Calculated properties

MgZn7Se8 (space group F-43m), Ru on Zn's site, an ordered alloy, on the 4b site with 4 Se neighbours at a mean 2.47 Å by r2SCAN => shortest Ru–Se bond length, q = +2 2.39 angstrom, displacement of Ru from the lattice site in charge state +2 0.04 angstrom, shortest Ru–Se bond length, q = +1 2.43 angstrom, displacement of Ru from the lattice site in charge state +1 0.05 angstrom, shortest Ru–Se bond length, q = -1 2.54 angstrom, displacement of Ru from the lattice site in charge state -1 0.01 angstrom
cristobalite-like germanium diselenide (space group I4̄2d), Ru_Ge center by r²SCAN+rVV10 => shortest Ru–Se bond length, q = -3 2.34 angstrom, displacement of Ru from the lattice site in charge state -3 0.58 angstrom